Simulation summary

Task: estimate the r²SCAN+rVV10 result for hexagonal NbAu$_2$(11-20) on top of trigonal Se(10-10).
Answer: shortest distance across 2.52 Å and interface dipole 0.19 eV

Q: What does dielectric-dependent PBE0 give for a-Si$_{0.7}$Sc$_{0.3}$O$_{1.85}$ in contact with 4H-SiC (remark: a learned potential made the glass)?
A: The calculated insulator gap is 8.255 eV.